* free pair of neutral iron and cobalt atoms, lowest electronic state found, unrestricted calculation: scalar-relativistic Hartree-Fock (remark: unlike r2SCAN's) net number of unpaired electrons at 0.5 Å 5, net number of unpaired electrons at 0.8 Å 3, net number of unpaired electrons at 1.4 Å 3, net number of unpaired electrons at 1.5 Å 7, net number of unpaired electrons at 1.6 Å 7, net number of unpaired electrons at 1.8 Å 7
* NbSi2 (space group P6222), interstitial Nb, Nb-Si dumbbell on Si's site, oriented about ⟨2-12⟩: r2SCAN + dilute-defect thermodynamics with r2SCAN vibrations (remark: not checked against measurements) log10 of the equilibrium defect concentration per lattice site at 400 °C in the stoichiometric crystal -41.0, base-10 logarithm of the equilibrium number of defects per lattice site at 400 °C in off-stoichiometric material with 0.2 at.% excess niobium -26.4, base-10 logarithm of the equilibrium number of defects per lattice site at 400 °C in off-stoichiometric material with 0.2 at.% excess silicon -54.8
* Si(110) with adsorbed H covering the rest of the surface, band of the bend of SiH bonded to three Si (4 modes per cell) at the reacting site before the step SiH3* → SiH* + H2(g) (at two bonded surface atoms (Si-SiH3 and Si-H)), 1.3 nm² surface cell: DFT (PBEsol) (remark: not checked against measurements) IR intensity per cell from the dynamic dipole normal to the surface 1.4 km/mol
* cyclo[C(CH2CH3)CH2CH2CH2CH] adsorbed on Co(0001): optB88-vdW//rev-vdW-DF2 (remark: the same calculation in rev-vdW-DF2 missed its lab check on binding energies) G_ads (harmonic), 10 Pa, 200 °C 0.26 eV, G_ads (harmonic), 10 Pa, 300 °C 0.55 eV, G_ads (harmonic), 10 Pa, 400 °C 0.83 eV
* Pca2₁ ZrO₂ with 6.25% Ti on the cation sites, (111) film, +3% biaxial strain, Zr₃₀Ti₂O₆₄ SQS cell, homogeneous polarization switching with polar and spacer layers interchanged: r2SCAN+rVV10 (remark: not checked against measurements; the polar phase is strongly distorted) total energy change on polarization reversal with the dopant configuration frozen 0.0 meV per formula unit, Ps = ΔP/2 along the c axis 35.2 μC cm⁻², OOP spontaneous polarization 19.9 μC cm⁻²
* gas-phase dissociative ionization e⁻ + WCl5(PMe3) → WCl5 + PMe3⁺ + 2 e⁻: B2GP-PLYP-D3(BJ)//ωB97X-D3(BJ) (remark: not checked against measurements) thermochemical threshold Eth(0 K) 9.42 eV
* F adatom on the Al-terminated (110) surface of γ-TiAl: detailed balance with unit sticking on RPBE//rev-vdW-DF2 (remark: the same calculation in rev-vdW-DF2 missed its lab check on binding energies) log10(k_des/s⁻¹) at 200 °C -36.7, log10(k_des/s⁻¹) at 300 °C -27.8, log10(k_des/s⁻¹) at 400 °C -21.5
* gaseous ReF5: PW6B95-D3(BJ)//ωB97X-D3(BJ) (remark: the singlet is spin-contaminated, so the true gap may be twice this; strong spin-orbit coupling is left out) ES − ET 34.4 kJ mol⁻¹